With HSE06-D3(BJ)//r2SCAN+rVV10, we obtain for the reaction O-Si(SiCl3)Cl(OH)* + H2O → O-Si(SiCl3)(OH)2* + HCl (co-reactant's ligand exchange; following O-H* + Si2Cl6 → O-Si(SiCl3)Cl2* + HCl and then O-Si(SiCl3)Cl2* + H2O → O-Si(SiCl3)Cl(OH)* + HCl; the grafted Si is bonded to one O of the surface; SiCl3 = trichlorosilyl) on α-cristobalite SiO2(101) surface with 4.9 single silanol groups/nm² (1.63 nm² surface cell) (remark: r2SCAN+rVV10 missed its lab check on barriers; a higher saddle may lie on the way; a lower path may exist) an activation barrier (from the adsorbed state) of 1.30 eV, a transition-state energy (relative to the separated reactants) of 0.55 eV and a reverse barrier (from the adsorbed products) of 0.94 eV.
With harmonic transition-state theory on optB88-vdW//rev-vdW-DF2, we obtain for MoI4* dissociation to MoI3* + I* on H/Mo(110) with 10.7 H atoms/nm² (1.12 nm² surface supercell) (remark: the same calculation in rev-vdW-DF2 missed its lab check on clean surfaces' barriers; it may split as it lands; the barrier may be too high, as the path starts above the reactants' lowest state; may be too fast, as any rise to the separated fragments isn't counted) a log10 of the forward rate constant in s⁻¹ (200 °C) of 3.8, a log10 of the forward rate constant in s⁻¹ (300 °C) of 5.3 and a log10 of the forward rate constant in s⁻¹ (400 °C) of 6.3.
Calculations on C interstitial migration in ditantalum nitride in P-31m (at the energy minimum C displaces one N atom and sits on its lattice site) with r2SCAN+rVV10 on rescaled r2SCAN geometries (remark: not checked against measurements; the lowest interstitial has a host atom off its site, which may take a high barrier to reach; in the undisturbed crystal it would dissolve less, bind to vacancies more strongly and perhaps move faster; reaching this path from the most stable site may cost more) yield a migration barrier for diffusion within the (001) plane (without zero-point energy) of 3.22 eV and a migration barrier for diffusion within the (001) plane (with zero-point energy from r2SCAN) of 3.18 eV.
Calculations on Ta in an interstitial position in zinc-blende gallium arsenide in F-43m (charge +1, spin 1, about C3v symmetry, nucleus: Ga with 4 As at 2.38 to 2.55 Å and 1 Ta at 2.69 Å, 2.69 Å from the atom with the most spin, mean of 3 alike) with PBEsol on HSE06 geometries (remark: the isotropic part lacks core polarization) yield an isotropic ⁶⁹Ga hyperfine coupling a of 2.43 MHz and an axial ⁶⁹Ga hyperfine coupling b (A∥ = a + 2b) of 3.32 MHz.
Calculations on the reaction O-H* + O-AlH2(NEtMe2)* → (O)2AlH(NEtMe2)* + H2 (later ligand exchange; following O-H* + AlH3(NEtMe2) → O-AlH2(NEtMe2)* + H2; the grafted Al is bonded to one O and one OH of the surface) on hydroxylated α-Al2O3(0001) surface with 15.3 nm⁻² of bridging OH (1.37 nm² surface cell) with RPBE//r2SCAN+rVV10 (remark: r2SCAN+rVV10 missed its lab check on barriers) yield an activation barrier of 0.69 eV.
With r2SCAN-D4/SMD//B3LYP-D4, we obtain for the aqueous cleavage of the Si-O bond of Si(OH)2F-OSi(OH)3 (a cluster model of SiO2) by H3PO4 (3 further explicit waters, etchant at 1 mol/L, an alternative to the lowest path found, associative path) (remark: this method missed its lab check) a Gibbs energy barrier at 25 °C (largest rise from the reactants or any minimum reached first) of 56.8 kJ/mol.
With HSE06 ΔSCF on r2SCAN+rVV10 geometries, we obtain for a C atom (in C12H33HfN4; bonded to 2 H, N and C; one of 4 alike) of reacted Hf(NEtMe)4 (turned into C12H33HfN4 (with H from the slab, on Ga and O)) on a-InGaZnO4 (6.9 OH/nm²) (areal coverage of 0.43 per square nanometer) (remark: its lab check passed, but had no case like this; one small patch, and a learned potential made the glass; the surface is metastable, as it has a lower form; other products may be lower) a core-level C 1s binding energy (from the vacuum level of the adsorbate-free surface, calibrated to one measured line) of 290.36 eV.
With PBEsol on HSE06 geometries, we obtain for Si on Hf's site next to Si on Hf's site in HfZrO4 in Pc (polar orthorhombic phase, Hf and Zr in alternate (001) planes, charge +1, spin 1/2, about C1 symmetry, nucleus: Si with 5 O at 1.68 to 1.81 Å, part of the defect, 1.81 Å from the atom with the most spin) (remark: a lower, rearranged state exists) a net spin on the atom (in its Voronoi cell) of -0.010 electrons.
Calculations on a regular Si-Si bond with added F near the interface of SiO2 on Si0.5Ge0.5(001) strained to Si (1.6 Å into the Si0.5Ge0.5 from interface 1) with HSE06 (remark: one site in one model; not checked against measurements) yield a binding energy (positive if bound) relative to interstitial F 8.4 Å into the Si0.5Ge0.5 (Fermi level at the VBM of Si0.5Ge0.5) of 1.14 eV and a binding energy (positive if bound) relative to interstitial F 8.4 Å into the Si0.5Ge0.5 (Fermi level at mid-gap of Si0.5Ge0.5) of 1.12 eV.
With r2SCAN ΔSCF on r2SCAN+rVV10 geometries, we obtain for an S atom (bonded to 3 F, and to O of the surface) of intact adsorbed SF4 on monoclinic HfO2(-111) hydroxylated to 2.3 bridged and 2.3 terminal OH groups/nm² (areal coverage of 0.76 per square nanometer) (remark: not checked against measurements; partly dissociated, with a bond stretched by over 18%; at best metastable, as a reacted form is lower) an initial-state part of the S 2p3/2 shift (relative to S bonded to 4 F in gaseous SF4) of -0.10 eV.
With r2SCAN ΔSCF on r2SCAN+rVV10 geometries, we obtain for a C atom (bonded to 2 C and N) of intact adsorbed aniline on bare β-Ga2O3(010) (coverage 0.73 per nm²) (remark: not checked against measurements; the surface is metastable, as it has a lower form) a core-level C 1s binding-energy shift (relative to C bonded to N and 2 C in gaseous aniline) of 0.81 eV, an initial-state part of the C 1s shift (relative to C bonded to N and 2 C in gaseous aniline) of 2.18 eV and a final-state (screening) part of the C 1s shift (relative to C bonded to N and 2 C in gaseous aniline) of -1.37 eV.
With RPBE, we obtain for Ru migration along the Σ5 (310)[001] symmetric tilt grain boundary in fcc Cu (remark: the same calculation in r2SCAN missed its lab check; may depend on the cell's width) a migration barrier of the Ru interstitial or interstitialcy (along [1-30]) of 1.15 eV.
With HSE06 on r2SCAN geometries, we obtain for an O atom (of a hydroxyl; neighbours Ga at 1.96 Å (which has 5 O), In at 2.18 Å (6 O), In at 2.60 Å (4 O); H at 0.979 Å; 0.98 Å from the defect) at interstitial H (charge -1; as a hydroxyl; nearest metals Ga at 2.5 Å, In at 2.7 Å, Ga at 3.1 Å, In at 3.2 Å and Ga at 3.2 Å) in a-In-Ga-O (cation ratio In:Ga = 1:2) (remark: such values missed their lab check; a learned potential made the glass; the structure isn't a minimum in HSE06; metals trap two of the electrons, and in HSE06 such forms are almost never as stable as charge +1; includes a lasting rearrangement of the glass) a quadrupole coupling C_Q of ¹⁷O of -6.01 MHz and a field-gradient asymmetry η of 0.87.
Calculations on an N atom (bonded to 3 H, and to Ge of the surface) of intact adsorbed NH3 on bare Ge(100), with buckled dimers (p(2×2)) (coverage 0.78 per nm²) with PBEsol ΔSCF on r2SCAN+rVV10 geometries yield a core-level N 1s binding energy (from the vacuum level of the adsorbate-free surface, calibrated to one measured line) of 406.00 eV.
Calculations on an ordered monolayer of the aminosilane C14H16F17NSi (O-H* + R-SiMe2(NMe2) → O-SiMe2R* + HNMe2, R = 1H,1H,2H,2H-perfluorodecyl) on hydroxylated wurtzite ZnO(0001), with 5.6 bridging OH per nm² (surface density 2.22 molecules per nm², 2 in each cell) with rev-vdW-DF2 (remark: the polar slab has an unscreened field) yield a number of gauche bonds in the tails of 0 per cell, a mean number of bonds to the surface of 1 per molecule and a mean bond length from the molecule's Si to the surface's O of 1.65 Å.
Calculations on the AbC BcA-stacked HfSSe/ZrS2 heterobilayer with HfSSe on top, ordered S-Hf-Se from the bottom (site order bottom to top, uppercase = anion, coherently strained layers) with optB86b-vdW (remark: not checked against measurements; sensitive to the choice of valence shells) yield an energy relative to AbC AbC stacking of 26.36 meV per unit cell and an interlayer spacing between the facing atomic planes of 3.085 Å.